First-principles data

[HSE06 with spin-orbit coupling] tetragonal Cu2HgSnTe4 (I-42m, tetragonal): ΔkW of the Weyl points nearest EF (HSE06) = 0.00 Å⁻¹, log10 of the conduction electron concentration in cm⁻³ at room temperature (HSE06) = 17.4